BEEF-vdW predicts that Sb on the Si site (Sb_Si) in monoclinic Y2Cr2CSi2 in C2/m (1 out of 8) (remark: doubtful: it includes the strain energy of another functional's geometry) has a substitution energy of 0.90 eV.